DFT results

When the CHN(C)CHCHN* fragmentation step giving CHCHN* + CHNC* on a CoSi2(110) slab with an Co/Si mixed termination is calculated with rev-vdW-DF2 (remark: the barrier may be far too high, as the path may not begin at the reactant's lowest pose), the N-C distance in the transition state (breaking bond) is 2.09 Å, the magnitude of the transition state's imaginary frequency (rigid slab) is 272 cm-1, the net Bader charge on the adsorbate in the transition state is -3.04 e and the zero-point correction to the forward barrier is -0.08 eV.